First-principles data

Compound  Theory  r_min(Y–C), leaving ligand, reactant [Å]  Longest Y-C bond length to the leaving ligand in the reactant [Å]  Total bond order to the leaving ligand (Wiberg-Mayer analysis)  sum of Bader atomic charges over the leaving ligand in the reactant [e]  Electronic bond dissociation energy without fragment relaxation [kJ/mol]
the gas-phase reaction Y(C5Me5)3 → Y(C5Me5)2 + C5Me5  PBE0-D3(BJ)  2.738  2.807  0.94  -0.64  387